{"compound": "Na2SSe", "space_group": "P63mc", "method": "SOGGA11-X", "ΔE_mix vs. P63/mmc NaSe and P63/mmc NaS [meV atom⁻¹]": 13.03}